Measurements on CrF2 (P21/c) find an ordered moment of 4 μB (distorted rutile, for Cr). SCAN predicts that CrF2 (space group P2_1/c) has a local spin moment on Cr of 3.07 μB.